r2SCAN gives P_Zr at the (0001) I2 stacking fault in Zr (P6₃/mmc) (remark: not checked against measurements) an E_seg at the site nearest the fault plane, negative for binding of -0.512 eV.
TASK on r²SCAN+rVV10 geometries gives a short-circuited TiN(111)/Hf₀.₅Zr₀.₅O₂(001)/TiN(111) capacitor with a polar Pca2_1 film and Ti-terminated electrodes (10 cation planes thick, ordered alloy, rock-salt TiN strained to fit the film, abrupt single-domain model, polarization counted from cubic fluorite) (remark: the same calculation in r2SCAN+rVV10 missed its lab check; includes any change in the interface's bonding) an electron barrier with polarization pointing away from the electrode minus that with it pointing toward the electrode of 0.49 eV.
ωB97M-V/C-PCM//B3LYP-D4 predicts that the aqueous SiF₃-OSi(OSiH₃)₃ + HF reaction (Si–O cleavage, SiO₂ cluster model) (3 further explicit waters, etchant at 1 mol/L, associative path) (remark: this method missed its lab check) has a relative Gibbs free energy of transition state 4 at 25 °C (Si–O bond cleavage and H transfer, separated reactants = 0) of 33.7 kJ mol⁻¹ and a Gibbs energy ΔG of the post-reactive complex relative to the reactants at infinite separation (25 °C) of 18.6 kJ mol⁻¹.
r²SCAN-D4//ωB97X-D3(BJ) gives the gas-phase DEA reaction HfOCl + e⁻ → HfCl⁻ + O (remark: not checked against measurements) a thermochemical threshold at 0 K of 7.29 eV.
r²SCAN on HSE06 geometries gives the F_O defect in hexagonal La₂O₃ (P3̄m1) (charge 0, spin 1/2, on the O site with 6 La at a mean 2.73 Å, about C3v symmetry, nucleus: La with 7 O at 2.37 to 2.86 Å, with the most spin, mean of 3 alike) (remark: hardly checked against measurements for such a metal; this charge is never the stable one; the defect's images may have set the spin's place; the orbital term is left out, and may be large; the isotropic part lacks core polarization) a ¹³⁹La isotropic hyperfine coupling constant of -0.10 MHz and a ¹³⁹La dipolar hyperfine term A_dip (A∥ = A_iso + 2A_dip) of 5.07 MHz.
RPBE gives the bcc-Mo(110)/B1-TaN(001)/bcc-Mo(110) trilayer with 4 atomic layers of TaN (listed from the bottom up, matched at 7:5:7 surface cells, strained by up to 0.9%, each crystal's close-packed rows turned from the last one's by 9° then 9°) (remark: the same calculation in r2SCAN missed its lab check; an idealized interface) an adhesion energy per unit area at the upper Mo/TaN interface of 2.81 J/m².
transition-state theory on r²SCAN+rVV10 predicts that the reaction O-H* + HfCp(NMe2)3 → O-Hf(C5H5)(NMe2)2* + HNMe2 (HfCp(NMe2)3 = (cyclopentadienyl)tris(dimethylamido)hafnium) at a full inhibitor layer of butyl(dimethylamino)dimethylsilane (bound by SiMe2(nBu)(NMe2) + H* → SiC6H15* + C2H7N; 2.5 per nm²), less one molecule per cell, on amorphous HfO2 with 6.7 OH per nm² (1.19 nm² cell, gas at 10 Pa) (remark: not checked against measurements; one patch of a glass that a learned potential made; with estimated vibrations) has a log10 of the site-normalized net reaction rate in s⁻¹ at 150 °C, with competing channels neglected of -6.3, a log10 of the site-normalized net reaction rate in s⁻¹ at 250 °C, with competing channels neglected of -6.2 and a log10 of the site-normalized net reaction rate in s⁻¹ at 350 °C, with competing channels neglected of -6.2.
PBE0-D3(BJ) predicts that the gas-phase reaction Zr(NH2)2(NMe2)2 → Zr(NH2)(NMe2)2 + NH2 has a Zr-N bond distance to the departing ligand in the reactant complex of 2.062 angstrom, a summed Wiberg-Mayer bond order to the departing ligand of 0.97, a k_rel (relaxed force constant) of the bond undergoing dissociation of 271 N/m, a net charge on the dissociating ligand in the undissociated reactant from Bader analysis of -0.64 e and a D_e (frozen fragment geometries) of 439 kJ mol⁻¹.
CCSD(T)//ωB97X-D3(BJ) predicts that the gas-phase dissociative electron attachment e⁻ + MeCHO → CH2CHO + H⁻ (parent molecule: acetaldehyde) (remark: not checked against measurements) has a thermochemical threshold at 0 K of 3.34 eV.
ωB97X-D3(BJ) gives gaseous ZnCl(NiPr2) (name: chloro(diisopropylamido)zinc) an energy of zero-point vibrations of 5.346 eV.
HSE06 on r²SCAN geometries predicts that a Ga atom (bonded to 5 O; 3.88 Å from the defect) at an O vacancy (charge 0; the missing O was bonded to 2 In and 1 Zn; nearest metals In at 2.0 Å, Zn at 2.1 Å, In at 2.6 Å, In at 2.7 Å and Ga at 3.4 Å) in In-Ga-Zn oxide (amorphous, 3:1:1 metal atomic ratio) (remark: such values missed their lab check; a learned potential made the glass; it may ionize in a larger cell) has a ⁷¹Ga C_Q of 15.3 MHz.
PBEsol (partly with r²SCAN force constants) + T-matrix and Boltzmann transport predicts that the O_C defect in C (Fd3̄m) (charge +2, no free-carrier scattering, 1e20 defects/cm³) (remark: the same calculation in r2SCAN missed its lab check on dopants that give free carriers; from a small supercell, whose images affect the defect strongly) has a relative decrease in lattice thermal conductivity κ_L at 300 K of 66 % and a 1/κ_defective − 1/κ_pristine at 300 K of 0.84 m K/kW.
CCSD(T)//ωB97X-D3(BJ) gives the gas-phase dissociative electron attachment e⁻ + HfCl2(OH) → HfCl(OH)⁻ + Cl (remark: not checked against measurements) a thermochemical threshold at 0 K of 4.27 eV.
r2SCAN gives an ordered alloy with Cd substituting for 1 of 8 Ga atoms in GaAs (F4̄3m) (neutral Ga7CdAs8 cell of symmetry F-43m, in tension along [111], other stresses relaxed) an energy relative to the unstrained structure at 15% tensile strain of 144.3 meV atom⁻¹, an energy relative to the unstrained structure at 16.2% tensile strain of 164.6 meV atom⁻¹ and an energy relative to the unstrained structure at 17.5% tensile strain of 183.6 meV atom⁻¹.
r²SCAN-D4//rev-vdW-DF2 predicts that the sublimation Ga2(mmp)2(Me)4(s) → Ga2(mmp)2(Me)4(g) (molecular crystal, space group P21/c, 2 formula units per primitive cell, hypothetical packing copied from the In analogue) (remark: the same calculation in rev-vdW-DF2 missed its lab check on differences between like compounds) has a static sublimation energy without vibrational contributions of 110.4 kJ mol⁻¹, an enthalpy change on sublimation at 298 K of 105.5 kJ mol⁻¹ and a dispersion component (D4) of the static energy of sublimation of 75.1 kJ mol⁻¹.
HSE06 gives La₂Rh₃Si₅ (Ibam) (r2SCAN structure, axes c < a < b) a (ρ₀λ)_a, constant mean free path of 34.8 ×10⁻¹⁶ Ω m², a product of bulk resistivity and electron mean free path for current along b, with constant mean free path of 25.5 ×10⁻¹⁶ Ω m², a ρ₀λ product along c (constant mean free path approximation) of 19.2 ×10⁻¹⁶ Ω m² and a resistivity scaling figure of merit ρλ (constant-λ approximation, from orientation-averaged σ) of 25.0 ×10⁻¹⁶ Ω m².
r²SCAN+rVV10 gives the etch step (*N)2(*NH)Si(CH3) + HF(g) + H2O(g) → (*N)2(*NH)SiF + CH4(g) + H2O(g) (HF replacing CH3, with H2O as the proton's relay) on β-phase Si₃N₄ (0001) surface functionalized with NH₂ at 6.0 groups/nm² and NH at 6.0 groups/nm² (1.50 nm² cell) (remark: this method missed its lab check on barriers) an activation energy E_a with respect to the adsorbed reactant state of 1.96 eV, a transition-state energy relative to the separated reactants of 0.61 eV and an E_a,rev (from an intermediate) of 3.06 eV.
r2SCAN predicts that an O atom (bonded to 1 Ga and 3 Zn; 2.72 Å from the defect) at an O vacancy (charge +2; the missing O was bonded to 2 In and 2 Zn; nearest metals Zn at 1.7 Å, In at 2.6 Å, Ga at 3.0 Å, Zn at 3.1 Å and Zn at 3.2 Å) in In-Ga-Zn oxide (amorphous, 1:1:2 metal atomic ratio) (remark: not checked against measurements; a learned potential made the glass; includes a lasting rearrangement of the glass; without the cell's charged background, about 0.2 eV higher per unit of positive charge; with the core hole its sign may differ) has an initial-state O 1s core-level shift (CLS) from the mean O binding energy in the defect-free film of 0.48 eV and an initial-state oxygen 1s core-electron binding energy minus that of the same atom without the defect of 0.09 eV.
RPBE gives P at the Σ3 (111)[1-10] symmetric tilt grain boundary in fcc Cu (one solute atom per 0.66 nm²) (remark: only its sign in r2SCAN was checked against measurements) a Rice-Wang ΔW_sep per solute, most favorable free-surface site on either side of the fracture (< 0 embrittling) of -0.80 eV.
optB88-vdW//rev-vdW-DF2 gives the surface step HI* + O* → OH* + I* over Ni/Si-terminated NiSi(111) (remark: not checked against measurements) a reaction energy E_rxn, non-interacting separate adsorbates of -1.36 eV.
r²SCAN+rVV10 gives the reaction O-H* + MoO2Br2 → O-MoOBr2(OH)* on OH-covered Cu₂O(100) (5.6 bridging OH per nm²), a model for native Cu oxide (1.43 nm² cell) (remark: this method missed its lab check on barriers) a transition-state energy relative to the separated reactants of -0.32 eV.
r²SCAN+rVV10 predicts that a polar o-phase (Pca21) Hf₀.₅Zr₀.₅O₂ (111) layer between two grounded V-terminated VN (111) contacts (6 cation planes thick, ordered alloy, rock-salt VN strained to fit the film, abrupt single-domain model, polarization counted from cubic fluorite, at the interface that the polarization points away from) (remark: not checked against measurements; the electrode is strained by up to 6.9%; an electrode reconstructed) has an areal density of O(film)–V(electrode) contacts of 22.1 per nm², a shortest O(film)–V(electrode) distance of 2.07 angstrom, an average O–V contact length (O in the film, V in the electrode) of 2.17 angstrom, an areal density of Hf(film)–V(electrode) contacts of 17.7 per nm², a shortest Hf(film)–V(electrode) distance of 2.77 angstrom and an average Hf–V contact length (Hf in the film, V in the electrode) of 3.30 angstrom.
r²SCAN-D4//ωB97X-D3(BJ) gives the gas-phase dissociation SnMe2F2 → SnMe2F + F (remark: not checked against measurements) a bond dissociation energy at 0 K of 5.14 eV.
HISS predicts that interstitial O₂ in low-density a-InGaZnO₄ (5.24 g/cm³) (at a site beside a void where it rests at charge 0 as a triplet O2 molecule, with O bonded to no metal, and O bonded to no metal, Fermi level at the conduction band minimum, against O2 gas) (remark: a learned potential made the glass; not checked against measurements, and a related check on crystals missed; without dispersion; one site in one model; includes a lasting rearrangement of the glass) has a defect formation energy E^f[X^q] for q = -1 of -0.86 eV and a defect formation energy E^f[X^q] for q = -2 of -1.32 eV.
r²SCAN+rVV10//rev-vdW-DF2 gives the reaction SiH2Cl* → SiH2* + Cl* on Si-terminated tetragonal MoSi2(112) (remark: not checked against measurements) a reaction energy E_rxn, non-interacting separate adsorbates of -0.54 eV.
LDA predicts that BaZrO₃ perovskite ((001) film at +2% biaxial strain, space group Fmmm, pseudocubic axes a ≤ b) (remark: the same calculation in r2SCAN+rVV10 missed its lab check; its symmetry isn't settled; r2SCAN+rVV10 missed a lab check of how strain shifts anatase's soft mode) has a soft TO mode frequency for E ∥ a of 102 cm-1, a polar soft-mode frequency ω_SM along b of 87 cm-1, a wavenumber of the soft transverse optical phonon polarised along c of 105 cm-1, a fractional soft-mode contribution to ε_ion along a of 0.68, a b-axis soft-mode contribution normalized to the b-axis ionic dielectric constant of 0.78 and a c-axis soft-mode contribution normalized to the c-axis ionic dielectric constant of 0.50.
RPBE//PBE0-D3(BJ) gives the gas-phase reaction SiH3CH2CHCH2 → CH3CHCH2 + SiH2 (remark: not checked against measurements) an enthalpy of reaction at 298 K of 202.9 kJ mol⁻¹.
r²SCAN+rVV10 gives antipolar orthorhombic (Pbca) HfO2 with Ce on 12.5% of the cation sites, with the dopants clustered on neighbouring sites (stress-free, Hf28Ce4O64 cell) a cell volume normalised by the number of cation sites of 33.88 Å³.
r²SCAN-D4//ωB97X-D3(BJ) gives the EI fragmentation of gaseous Ir(NO) to Ir⁺ (Ir(NO) + e⁻ → Ir⁺ + NO + 2e⁻) (remark: not checked against measurements; includes a large, rough spin-orbit shift; a ground state's spin is unsure) a thermochemical threshold at 0 K of 12.02 eV.
PBEsol on r²SCAN geometries predicts that gallium on a zinc site at an I1-type (0001) stacking fault in ZnO (P6₃mc) (charge +1) (remark: not checked against measurements) has a dopant segregation energy at the site closest to the fault plane, taken from the side of the polar fault with the lower dopant energy, negative values meaning segregation is favored of 0.027 eV and a dopant segregation energy at the most favorable site near the fault, taken from the side of the polar fault with the lower dopant energy, negative values meaning segregation is favored of 0.004 eV.
ωB97M-V//ωB97X-D3(BJ) predicts that gaseous SeH(CF3) (name: hydrido(trifluoromethyl)selenium) has a Se 4p contribution to the orbital from which the electron is removed in vertical ionisation of 95 % and an RMS radius of the orbital vacated by vertical ionization of 1.4 angstrom.
ωB97M-V/SMD//B3LYP-D4 predicts that breaking of the Ga–P bond in the GaP model compound Ga(OH)₂(H₂O)-PH₂ by ethanoic acid under aqueous conditions (3 further explicit waters, etchant at 1 mol/L, an alternative to the lowest path found, a path on which the metal first binds the new group) (remark: this method missed its lab check; the metal has fewer neighbors than in many solids, so may react far more easily than its film; the metal may hold too few waters; ωB97M-V's barriers on metals are below measured ones) has a largest free energy barrier at 25 °C measured from the reactants or any preceding minimum of 81.9 kJ mol⁻¹.